{"compound": "α-cristobalite SiO2(101) terminated by 4.9 non-geminal single silanol groups per nm²", "system": "reaction O-SiMe2(NMe2)* + H2O2 → O-SiMe2(OOH)* + HNMe2 (co-reactant's ligand exchange; following O-H* + SiMe2(NMe2)2 → O-SiMe2(NMe2)* + HNMe2; the grafted Si is bonded to one O of the surface), slab model with a 1.63 nm² lateral cell", "method": "r²SCAN+rVV10", "remark": "this method missed its lab check on barriers; a higher saddle may lie on the way; a lower path may exist", "activation barrier (from the adsorbed state) [eV]": 0.82, "transition-state energy (relative to the separated reactants) [eV]": 0.05, "reverse barrier (from the adsorbed products) [eV]": 1.43, "overall barrier (largest rise from any state to a later one, desorption included) [eV]": 1.02}
{"compound": "ZnGaInO4", "space_group": "P2/m, monoclinic", "system": "substitutional Rh on the Ga site, Ga and Zn ordered in rows, charge +1, spin 1/2, about Cs symmetry, nucleus: In with 6 O at 2.16 to 2.23 Å, 4.98 Å from the atom with the most spin, mean of 2 alike", "method": "DD-PBE0 on HSE06 geometries", "remark": "the isotropic part lacks core polarization", "isotropic ¹¹⁵In hyperfine coupling a [MHz]": 1.91, "axial ¹¹⁵In hyperfine coupling b (A∥ = a + 2b) [MHz]": 0.20}